Rb2NiCl5 (I4mm) by r2SCAN meta-GGA -> volumetric mass density 2.880 g/cm3, mean nearest-neighbor separation 2.526 Å, a 7.080 Å, c-axis length 9.360 Å, average distance between Rb and its 10 nearest neighbours 3.461 Å
monoclinic Ca3LaInSnGe4 (Pm) by r2SCAN meta-GGA -> volumetric mass density 5.229 g/cm3, mean nearest-neighbor separation 2.833 Å, a 7.426 Å, length of lattice vector b 4.490 Å, c-axis length 7.461 Å, interaxial angle β in the conventional cell 90.98 deg
orthorhombic FeSnPb (Ima2) by r2SCAN meta-GGA -> volumetric mass density 9.841 g/cm3, mean nearest-neighbor separation 2.833 Å, a 5.423 Å, length of lattice vector b 6.903 Å, c-axis length 6.883 Å, average distance between Sn and its 15 nearest neighbours 3.325 Å
monoclinic Be2ZnCdSi4P8 (C2) by r2SCAN meta-GGA -> volumetric mass density 3.116 g/cm3, mean nearest-neighbor separation 2.215 Å, a 7.491 Å, length of lattice vector b 10.60 Å, c-axis length 7.461 Å, interaxial angle β in the conventional cell 90.08 deg